First-principles data

Na2NbF6 (P42/mnm), V substituting for Nb, 1 in 4
functional: DFT-r2SCAN
density of electronic states g(E) within roughly 0.4 eV on either side of the Fermi level: 0.189 states/eV per atom
spin polarization near EF: 10.85 %
total spin moment per cell: 0.854 μB
maximum local spin moment: 1.462 μB

Ti2Se3 (P-31c)
functional: DFT-r2SCAN
density of electronic states g(E) within roughly 0.4 eV on either side of the Fermi level: 0.653 states/eV per atom

NiAl2O4 (I4_1/amd), substitutional manganese on the nickel site, 1 out of 4
functional: MS-B86bl
density of electronic states g(E) within roughly 0.4 eV on either side of the Fermi level: 0.275 states/eV per atom
spin polarization near EF: -81.47 %
total spin moment per cell: 11 μB
maximum local spin moment: 4.449 μB

YRhAu2 (I-4m2)
functional: DFT-PBEsol
density of electronic states g(E) within roughly 0.4 eV on either side of the Fermi level: 0.449 states/eV per atom

Y2PTe (P6_3/mmc), substitutional tantalum on the yttrium site, 1 out of 16
functional: AM05
density of electronic states g(E) within roughly 0.4 eV on either side of the Fermi level: 0.375 states/eV per atom

ScVPd14 (P4/mmm), neutral vacant palladium site (site 4 of 5), supercell size: 32 atoms
functional: r2SCAN+rVV10
density of electronic states g(E) within roughly 0.4 eV on either side of the Fermi level: 1.044 states/eV per atom
spin polarization near EF: 17.05 %
total spin moment per cell: 2.53 μB
maximum local spin moment: 1.676 μB

Y3Zn2Al7 (C2/m)
functional: BEEF-vdW
density of electronic states g(E) within roughly 0.4 eV on either side of the Fermi level: 0.364 states/eV per atom

Y3AlN (Pm-3m), substitutional lead on the aluminum site, 1 out of 7
functional: optPBE-vdW
density of electronic states g(E) within roughly 0.4 eV on either side of the Fermi level: 0.421 states/eV per atom

HfFeRhIn (F-43m), neutral hafnium on the indium site, supercell size: 32 atoms
functional: HSEsol
density of electronic states g(E) within roughly 0.4 eV on either side of the Fermi level: 0.466 states/eV per atom

MgVRuCo (F-43m)
functional: WC
density of electronic states g(E) within roughly 0.4 eV on either side of the Fermi level: 0.509 states/eV per atom

VIr8 (I4/mmm)
functional: DFT-PBEsol
density of electronic states g(E) within roughly 0.4 eV on either side of the Fermi level: 0.884 states/eV per atom

Pd3AgSe6 (R3)
functional: DFT-r2SCAN
remark: doubtful
density of electronic states g(E) within roughly 0.4 eV on either side of the Fermi level: 0.436 states/eV per atom